KCr3O8 (space group P-3m1) by r2SCAN+U → density 2.98 g/cm³